DFT results

Within BEEF-vdW, Ti2SiAsTe2 (space group P-4m2) is found to have a volume of 21.8 Å³/atom.